First-principles data

When triclinic ordered BiSbSe1.5Te1.5 (space group P-1) is calculated with DFT (PBEsol), the unit-cell edge length a is 4.196 Å, the b is 7.244 Å and the unit-cell parameter c is 10.22 Å.
We ran PBE+D3(BJ) on trigonal ordered In0.25Ga0.75Te0.25Se0.75 (space group P3m1) and found that its unit-cell edge length a is 3.921 Å and its unit-cell parameter c is 16.21 Å.
When YNbO4 (space group P21/c) is calculated with DFT (PBE), the unit-cell edge length a is 5.877 Å, the b is 5.000 Å, the unit-cell parameter c is 5.826 Å, the D_calc is 5.099 g/cm^3, the mean distance to the closest neighbouring atom is 2.020 Å and the conventional unit-cell parameter β is 110.8 °. When YNbO4 (C2/c) is measured, the density is 5.52 g/cm³.
We ran DFT (PBEsol) on rhombohedral ScAl (space group R-3m) and found that its unit-cell edge length a is 4.732 Å, its unit-cell parameter c is 5.796 Å, its D_calc is 3.189 g/cm^3, its mean distance to the closest neighbouring atom is 2.898 Å and its mean separation ⟨d⟩ between scandium and its 8 closest neighbors is 2.898 Å.
We ran r2SCAN meta-GGA on triclinic In4O3Te3 (space group P1) and found that its unit-cell edge length a is 4.181 Å, its b is 7.261 Å and its unit-cell parameter c is 8.031 Å.
When rhombohedral Al2NP (space group R3m) is calculated with DFT (PBE), the unit-cell edge length a is 3.481 Å and the unit-cell parameter c is 17.48 Å.
When the Co_Fe defect in rhombohedral FePd (space group R-3m) (1 in 16) is calculated with DFT (PBE), the unit-cell edge length a is 2.718 Å, the unit-cell parameter c is 13.04 Å, the average bond length at the dopant site (12 nearest neighbors) is 2.687 Å and the volume change per atom is -0.242 %.
When the Sb_Se defect (site 1 of 3) in monoclinic ordered MgSe0.75Te0.25 (space group Cm) (under -1.5% of biaxial strain in the (001) plane ({10-11} on the underlying hexagonal axes), 8.33% Sb) is calculated with DFT (PBEsol), the unit-cell edge length a is 15.50 Å, the b is 4.244 Å, the unit-cell parameter c is 7.638 Å, the average bond length at the dopant site (4 nearest neighbors) is 2.752 Å and the volume change per atom is 0.330 %.